rhombohedral Ga3AlN3P (R3m)
functional: HSE
calculated widest band gap in the vicinity of the Fermi level: 0.912 eV
calculated HOMO-LUMO gap: 0.912 eV